Computed values

rev-vdW-DF2 predicts that CHCHCCH(O)CH₂CH₂CC on the (100) surface of iridium has a smallest bond length between C of the adsorbate and Ir of the surface of 1.98 Å, a smallest bond length between O of the adsorbate and Ir of the surface of 2.10 Å, a longest C–C bond in the adsorbed species of 1.56 Å and a d(C–O) in the adsorbate of 1.45 Å.